Computed values

Crystal, Space group, Case, Functional, Remark, Result
Li2AgSn2, I41/amd, -, SevenNet-0 (machine-learned potential), -, formation energy -0.34 eV/atom
trigonal InGa2P2Sb, P3m1, -, GGA-PBE, -, computed band gap 0.00 eV
GeSi4C4Sn, P3m1, -, DFT-LDA, -, density of states within about 0.2 eV of the Fermi level 0.096 states/eV per atom
tetragonal LaOBiTe2, P4/nmm, -, PBE+D3(BJ), -, formation energy -1.58 eV/atom
orthorhombic InGa2P3, Imm2, P = 2 GPa, DFT-LDA, -, computed smallest direct gap 1.306 eV
tetragonal Pb4SSe3, P4/mmm, -, PET-OMAD-S (machine-learned potential), -, formation energy -0.53 eV/atom
ZrHf2TiS8, C222, +1% uniaxial strain along [001], PET-OMAD-S (machine-learned potential), -, "energy relative to the unstrained cell 0.643 meV/atom; uniaxial stress, positive in tension 0.922 GPa"
orthorhombic Fe2Co2PtNi, Amm2, (001)-plane biaxial strain: +2%, MACE-MPA-0 (machine-learned potential), -, "energy relative to the unstrained cell 3.099 meV/atom; mean in-plane stress, positive in tension 2.147 GPa"
cubic TiTaCu2, Fm-3m, -, GGA-PBE, -, density of states within about 0.2 eV of the Fermi level 1.161 states/eV per atom; mean Fermi velocity 1.998 10⁵ m/s; shear modulus (Hill average) 29.54 GPa; Young's modulus (Hill average) 83.42 GPa; elastic constant C11 171.6 GPa; elastic constant C12 151.3 GPa
Pd3CoB4, Pm, -, GGA-PBE, -, density of states within about 0.2 eV of the Fermi level 0.421 states/eV per atom
tetragonal ditungsten nitride, I4_1/amd, in the Ti2N lattice, DFT-LDA, -, mean distance to the nearest neighbour 2.041 Å; mean distance from the W site to its 3 nearest neighbours 2.111 Å
L12 TiZn3, Pm-3m, -, WC, without LO-TO splitting, highest zone-center phonon 280 cm-1
hexagonal VTaC2, P-6, P = 5 GPa, GGA-PBEsol, -, lattice constant a 4.947 Å; lattice constant c 5.815 Å; density 10.35 g/cm³; mean distance to the nearest neighbour 2.047 Å; shortest distance from V to its first shell of neighbours 2.001 Å; longest distance from V to its first shell of neighbours 2.077 Å
rhombohedral Al2CS, R3m, -, GGA-PBEsol, -, volume 15.5 Å³/atom
monoclinic ZrHfSi4, P2/c, -, SevenNet-0 (machine-learned potential), -, lowest optical phonon at the zone centre (negative if imaginary) 75.09 cm⁻¹
hexagonal LiNa2CuSe2, P-6m2, -, GGA-PBEsol, -, formation energy -0.84 eV/atom